Simulation summary

Q: What does rev-vdW-DF2 give for FeGa2S4 [P-3m1] (spins ferromagnetic)?
A: The net magnetization is 0.5 μB per atom.

Q: What does PET-OMat-S (machine-learned potential) give for Sc5Ta4S [I4/mmm] (remark: without LO-TO splitting)?
A: The maximum zone-center phonon frequency (no LO-TO splitting) is 400 cm-1.

Q: What does PBEsol+D3(BJ) give for Cs2KAsF6 [Fm-3m]?
A: The Hill shear modulus is 19.23 GPa, the Hill-averaged Young's modulus is 50.18 GPa, the c11 is 89.44 GPa, the c12 is 19.54 GPa and the c44 is 12.59 GPa.

Task: estimate the PBEsol result for AlGaZn₂La [Imm2, orthorhombic] (at 4 GPa).
Answer: near-Fermi-level density of states (DOS, window half-width ≈ 0.2 eV) 0.283 states/eV per atom

Task: estimate the HSE06 result for Sc₆GeTe₃Se₂ [C2/m, monoclinic].
Answer: calculated band gap 0.0 eV

Q: What does MS-B86bl give for InNi₂Co [P4/mmm, tetragonal]?
A: The average volume per atom is 13 Å^3/atom.

Q: What does LDA give for epsilon-Ti2N [P42/mnm] (+3% shear strain between [110] and [001])?
A: The near-Fermi-level density of states (DOS, window half-width ≈ 0.2 eV) is 0.472 states/eV per atom, the strain energy Es is 5.084 meV per atom and the shear stress component is 4.609 GPa.

Task: estimate the SevenNet-0 (machine-learned potential) result for RuScSr₂O₆ [P4/mmm, tetragonal].
Answer: lowest optical-branch frequency at the BZ center (negative for an imaginary mode) -104.3 cm-1

Task: estimate the PET-MAD-S 1.6 (machine-learned potential) result for Ti₃TaC₄ [Pm3̄m, cubic].
Answer: Hill shear modulus 176.4 GPa, Hill-averaged Young's modulus 427.4 GPa, c11 539.5 GPa, c12 100.1 GPa, c44 152.3 GPa and Voigt-Reuss-Hill Poisson ratio ν_VRH 0.211

Task: estimate the HLE16 result for SrBaGeS₄ [P2₁/m, monoclinic] (-2.4% uniaxial strain along [100]).
Answer: calculated lowest direct bandgap 3.174 eV

Q: What does MS2 give for Ga₃Mn₂ [P3̄m1, trigonal] (-2.4% biaxial strain in the (0001) plane)?
A: The near-Fermi-level density of states (DOS, window half-width ≈ 0.2 eV) is 0.644 states/eV per atom, the electron spin polarization in an energy window around EF is 27.47 % and the highest spin moment of any atom is 1.789 Bohr magnetons.

Task: estimate the PBEsol result for Al₇In₂ [P3̄1m, trigonal].
Answer: calculated band gap 0.0 eV

Q: What does HISS give for Al₂AgS₄ [P4̄2m, tetragonal] (+1.5% biaxial strain in the (001) plane)?
A: The calculated band gap is 0.0 eV.

Q: What does optPBE-vdW give for C₇H₇BrN₂S [P1̄, triclinic] (at 1 GPa)?
A: The calculated band gap is 3.1 eV.

Q: What does PBEsol give for Pt7Co4 [P-1]?
A: The electron spin polarization in an energy window around EF is -43.26 % and the highest spin moment of any atom is 1.905 Bohr magnetons.

Task: estimate the PBEsol result for Cr₂Sc₂CSi₂ [C2/m, monoclinic] (at 4 GPa).
Answer: near-Fermi-level density of states (DOS, window half-width ≈ 0.2 eV) 0.374 states/eV per atom